First-principles data

When a chlorine–vacancy defect pair (Cl_{i}–V_{Si}) in c-Si (total magnetization (μB): 0 for q = +1, 1 for q = 0) is calculated with HSE (remark: may be a broken-symmetry spin state; such barriers missed their lab check, and real ones can be far lower), the Marcus capture barrier (hole capture at charge 0) is 0.73 eV. When a vacancy–yttrium defect pair (V_{Al}–Y_{Al}) in w-AlN (total magnetic moment 2 μB for q = +1 and 3 μB for q = 0, metastable configuration at q = +1) is calculated with DD-r2SCAN (remark: the same atoms are lower as another defect; may be a broken-symmetry spin state; the spin is unsure; such barriers missed their lab check, and real ones can be far lower), the Marcus capture barrier (hole capture at charge 0) is 0.14 eV. We ran r²SCAN on an iridium atom occupying a hafnium lattice site (Ir_{Hf}) in monoclinic HfO2 (total magnetic moment 1 μB for q = -4 and 0 μB for q = -5, metastable configuration at q = -4) (remark: it has rearranged away from the named sites; one charge is never the lowest (negative U); the host also self-traps holes; such barriers missed their lab check, and real ones can be far lower) and found that its Marcus capture barrier (hole capture at charge -5) is 1.58 eV. We ran HSE on a platinum atom occupying a hafnium lattice site (Pt_{Hf}) in hafnium zirconium oxide HfZrO4 [Pc, monoclinic] (total magnetization (μB): 0 for q = 0, 1 for q = -1) (remark: such barriers missed their lab check, and real ones can be far lower) and found that its Marcus capture barrier (electron capture at charge 0) is 0.15 eV.